First-principles data

Within HSE, SrCaTi2O6 in I-42m (remark: doubtful: the cell and its end members may not have kept one structure) is found to have an enthalpy of mixing ΔH_mix from the I4/mcm end members CaTiO3 and SrTiO3 of 8.127 meV/atom.